First-principles data

Calculations on zinc-blende ZnS (110) (3.8-Å-thick slab) with revPBE+D3 (remark: doubtful: it includes the strain energy of another functional's geometry) yield a surface formation energy of 0.6 J m-2.

With PET-MAD-S 1.6 (machine-learned potential), we obtain for the (010) surface of hafnium titanium oxide (HfTiO4) [P21/m, No. 11] (7.7-Å-thick slab) a surface formation energy of 0.7 J m-2.

With PET-OMat-S (machine-learned potential), we obtain for hcp Li (0001) (10.0-Å-thick slab) a surface formation energy of 0.5 J m-2.

Calculations on the (010) surface of InGa2Al2As5 [Cm] (6.2 Å film) with DFT-PBE yield a surface formation energy of 0.6 J m-2.

With PET-OMat-S (machine-learned potential), we obtain for the (10-10) surface of hafnium zirconium nitride (HfZr2N3) [P-3m1, No. 164] (8.3-Å-thick slab) a surface formation energy of 2.3 J m-2.

Calculations on the (11-20) surface of cesium palladium carbide (Cs2PdC2) [P-3m1, No. 164] (11.5-Å-thick slab) with DFT-PBE yield a surface formation energy of 0.2 J m-2.

Calculations on the (001) surface of Pt-Sn compound PtSn4 [Ccce, No. 68] (12.8-Å-thick slab) with DFT-PBEsol yield a surface formation energy of 0.8 J m-2.

Calculations on Li2CaGeO4 (100) [I-42m, No. 121] (5.1-Å-thick slab) with rigid-ion Morse (force field) yield a surface formation energy of 1.1 J m-2.

With MS2, we obtain for Li4PH (001) [I41/a, No. 88] (15.1-Å-thick slab) (remark: doubtful: it includes the strain energy of another functional's geometry) a surface formation energy of 0.7 J m-2.

Calculations on the (100) surface of YFeNiSi2 [I-4m2] (7.7 Å film) with PET-OMat-S (machine-learned potential) yield a surface formation energy of 1.9 J m-2.

With PET-OMAD-S (machine-learned potential), we obtain for the (11-20) surface of strontium cadmium zinc arsenide (SrCdZnAs2) [P3m1, No. 156] (4.3-Å-thick slab) a surface formation energy of 0.6 J m-2.

Calculations on the (010) surface of La-Au compound LaAu [Cmcm, No. 63] (22.7-Å-thick slab) with DFT (r2SCAN) (remark: doubtful: it includes the strain energy of another functional's geometry) yield a surface formation energy of 0.8 J m-2.

With RPBE, we obtain for the (001) surface of VCr2O6 [P42/mnm] (12.8 Å film) (remark: doubtful: it includes the strain energy of another functional's geometry) a surface formation energy of 1.1 J m-2.

With DFT (r2SCAN), we obtain for the (100) surface of titanium nickel germanide (TiNiGe) [Pnma, No. 62] (9.2-Å-thick slab) (remark: doubtful: it includes the strain energy of another functional's geometry) a surface formation energy of 2.5 J m-2.

With DFT-PBEsol, we obtain for the (11-20) surface of rhombohedral Sb [R-3m] (10.9 Å film) (remark: doubtful: it includes the strain energy of another functional's geometry) a surface formation energy of 0.5 J m-2.

Calculations on the (11-20) surface of sudburyite (PdSb) [P63/mmc, No. 194] (8.1-Å-thick slab) with DFT-PBEsol (remark: doubtful: it includes the strain energy of another functional's geometry) yield a surface formation energy of 0.9 J m-2.